According to r2SCAN, a Ga atom (bonded to 4 O; 3.84 Å from the defect) at interstitial H (charge -1; as H on metal; nearest metals Ga at 1.6 Å, Ga at 2.1 Å, Ga at 2.5 Å, Ga at 3.0 Å and Ga at 3.7 Å) in gallium zinc oxide (amorphous, 5 Ga per 1 Zn) (remark: such values missed their lab check; a learned potential made the glass; usually not the lowest form at this charge; includes a lasting rearrangement of the glass) has a ⁷¹Ga NMR quadrupolar coupling parameter C_Q of 8.0 MHz and a quadrupolar asymmetry of 0.87. According to LAK on r2SCAN geometries, a Ga atom (bonded to 6 O; to 5 O without the defect; 2.51 Å from the defect) at interstitial H (charge -1; as a hydroxyl; nearest metals Zn at 2.4 Å, Ga at 2.4 Å, Ga at 2.4 Å, Ga at 2.5 Å and Ga at 2.7 Å) in amorphous In-Ga-Zn oxide (In:Ga:Zn = 1:4:1) (remark: such values missed their lab check; a learned potential made the glass; metals trap two of the electrons, and in HSE06 such forms are almost never as stable as charge +1; includes a lasting rearrangement of the glass) has a ⁷¹Ga NMR quadrupolar coupling parameter C_Q of -17.8 MHz. At the r2SCAN level, a Ga atom (bonded to 4 O; 3.29 Å from the defect) at an O vacancy (charge 0; the missing O was bonded to 2 Ga and 1 Zn; nearest metals Ga at 1.5 Å, Ga at 1.5 Å, Zn at 2.3 Å, Ga at 2.9 Å and Ga at 3.3 Å) in gallium zinc oxide (amorphous, 2 Ga per 1 Zn) (remark: such values missed their lab check; a learned potential made the glass) shows a ⁷¹Ga NMR quadrupolar coupling parameter C_Q of -14.9 MHz and a quadrupolar asymmetry of 0.85. According to r2SCAN, a Ga atom (bonded to 5 O at 1.83 to 2.00 Å) in amorphous 2:3:1 indium-gallium-zinc oxide (quenched structure 6, no defects) (remark: such values missed their lab check; a learned potential made the glass) has a ⁷¹Ga NMR quadrupolar coupling parameter C_Q of -10.7 MHz and a quadrupolar asymmetry of 0.20. At the HSE06 on r2SCAN geometries level, a Ga atom (bonded to 5 O at 1.86 to 2.34 Å) in indium gallium oxide (amorphous, 1 In per 2 Ga) (quenched structure 6, no defects) (remark: such values missed their lab check; a learned potential made the glass) shows a ⁷¹Ga NMR quadrupolar coupling parameter C_Q of -11.9 MHz. According to r2SCAN, a Ga atom (bonded to 5 O; to 6 O without the defect; 2.92 Å from the defect) at interstitial H (charge -1; as a hydroxyl; nearest metals Ga at 2.3 Å, Ga at 2.3 Å, Ga at 2.4 Å, Ga at 2.5 Å and Ga at 2.9 Å) in Ga2O3 in the amorphous state (remark: such values missed their lab check; a learned potential made the glass; metals trap two of the electrons; includes a lasting rearrangement of the glass) has a ⁷¹Ga NMR quadrupolar coupling parameter C_Q of -6.7 MHz and a quadrupolar asymmetry of 0.84. According to HSE06 on r2SCAN geometries, a Ga atom (neighbours O at 1.89, 1.94, 1.97 and 2.04 Å; H at 1.58 Å; nearest metal Ga at 2.96 Å; 1.58 Å from the defect) at interstitial H (charge -1; as H on metal; nearest metals Ga at 1.6 Å, Ga at 1.9 Å, Ga at 2.6 Å, Ga at 2.9 Å and Ga at 3.0 Å) in indium gallium oxide (amorphous, 1 In per 5 Ga) (remark: such values missed their lab check; a learned potential made the glass; usually not the lowest form at this charge) has a ⁷¹Ga NMR quadrupolar coupling parameter C_Q of -22.8 MHz and a quadrupolar asymmetry of 0.70. At the LAK on r2SCAN geometries level, a Ga atom (bonded to 4 O; 2.35 Å from the defect) at two interstitial H from a split H2 (charge 0; as one H on metal and a hydroxyl; the metals nearest to either H are Zn at 1.9 Å, In at 1.9 Å, Ga at 2.4 Å, In at 2.5 Å and Zn at 3.2 Å) in underdense amorphous InGaZnO4 of density 4.75 g/cm³ (remark: such values missed their lab check; a learned potential made the glass) shows a ⁷¹Ga NMR quadrupolar coupling parameter C_Q of -18.5 MHz. At the r2SCAN level, a Ga atom (bonded to 4 O; 3.17 Å from the defect) at interstitial H (charge +1; as a hydroxyl; nearest metals Ga at 2.4 Å, Zn at 2.6 Å, Zn at 2.9 Å, Ga at 3.2 Å and Zn at 3.2 Å) in amorphous Ga-Zn oxide (Ga:Zn = 1:1) (remark: such values missed their lab check; a learned potential made the glass; includes a lasting rearrangement of the glass) shows a ⁷¹Ga NMR quadrupolar coupling parameter C_Q of -14.7 MHz and a quadrupolar asymmetry of 0.70.